Simulation summary

PBEsol predicts that HfTiGe2 (space group Pmn21) (remark: doubtful: it includes the strain energy of another functional's geometry) has a ΔHf of -0.69 eV per atom.

PBE predicts that PtPdTi₂Ge₄ (platinum palladium titanium germanide) (space group No. 6) has a DOS near EF (about ±0.2 eV) of 0.480 states/eV per atom.

r2SCAN gives InGa₂BN₄ (space group No. 156) a mass density of 6.039 g cm⁻³, an average distance from each atom to its closest neighbor of 1.822 Å, a unit cell dimension a of 3.137 Å, a c of 10.36 Å and a mean distance between the indium site and the 4 closest atoms of 2.074 Å.

PBEsol gives AlBN₂ (space group No. 8) an atomic volume of 9.0 A^3/atom.